Simulation summary

Within LAK + Landauer transport, the bcc Mo Σ13(431)[-111] symmetric tilt GB with Al solute (substituted for Mo, areal solute concentration 3.95 atoms/nm²) (remark: the same calculation in r2SCAN missed its lab check on pure metals' clean boundaries; may not be converged) is found to have an added area-specific resistance vs. the undoped boundary of 0.289 fΩ m², a resistance-area product of 1.15 fΩ m², a mean electron reflection probability of 56.7 % and an area-normalised Landauer conductance, G/A of 0.4922 ×10¹⁵ S/m².